A pair made of a substitutional In impurity at the Hf site and the Cu interstitial (In_Hf–Cuᵢ) in monoclinic hafnium(IV) oxide (charge -1, spin 1/2, about C1 symmetry, nucleus: Hf with 7 O at 2.08 to 2.30 Å and 1 Cu at 2.58 Å, 2.58 Å from the atom with the most spin) was studied in DD-PBE0 on HSE06 geometries (remark: hardly checked against measurements for such a metal; this charge is never the stable one; the orbital term is left out, and may be large; the isotropic part lacks core polarization), where its ¹⁷⁷Hf isotropic hyperfine parameter a_iso equals 32.6 MHz and its ¹⁷⁷Hf dipolar HFC A_dip (A∥ = A_iso + 2A_dip) equals 8.78 MHz.